{"formula": "SiF2 adsorbed on bare Ir(111)", "case": "coverage 0.98 per nm², intact", "xc": "rev-vdW-DF2", "d_min(Si_ads-Ir_surf) [angstrom]": 2.35}